reaction of the F⁻ anion with Ti(OH)F₂–OTi(OH)₃ (model compound for TiO₂) that cleaves the Ti–O linkage in water, 3 further explicit waters, etchant at 1 mol/L, a path on which the metal first binds the new group; ωB97M-V/C-PCM//B3LYP-D4 (remark: this method missed its lab check; the metal has fewer neighbors than in many solids, so may react far more easily than its film; the metal may hold too few waters; ωB97M-V's barriers on metals are below measured ones; forms with a further bridge, which can be much lower, were left out); maximum Gibbs energy rise from the reactants or any minimum to a later transition state at 25 °C: 53.1 kJ/mol; log10 of the reaction rate per bond in 1/s from the Eyring equation at 25 °C with 1 M etchant: 3.5